RPBE//r2SCAN+rVV10 run on OH-terminated α-cristobalite SiO2(101), 4.9 single SiOH/nm², reaction O-WF5* + GeH4 → O-WHF4* + GeH3F (ligand swap with a co-reactant; following O-H* + WF6 → O-WF5* + HF; the grafted W is bonded to one O of the surface), 1.63 nm² slab cell (remark: not checked against measurements) finished: adsorption energy before reaction (negative if bound) = 0.19 eV, net reaction energy including product desorption, from separated reactants to separated products = 1.23 eV, best-site reaction energy including product desorption, from separated reactants to separated products (best of the sites found) = 1.62 eV, reaction energy to the adsorbed product state, referenced to the separated reactants, before desorption = 1.48 eV, desorption energy of the gaseous product = -0.24 eV
HSE06-D3(BJ)//r2SCAN+rVV10 run on Si(111), with one H on each top Si atom, etch step (*Si)SiH2(OH) + H2O(g) → *SiH + SiH2(OH)2(g) (H2O breaking the last Si-Si back bond), 1.15 nm² cell (remark: not checked against measurements) finished: reactant adsorption energy (negative if bound) = -0.37 eV, reaction energy ΔEr (free reactants → free products) = -0.56 eV, E(adsorbed products) − E(separated reactants) = -0.80 eV, desorption energy of the gas-phase product = 0.24 eV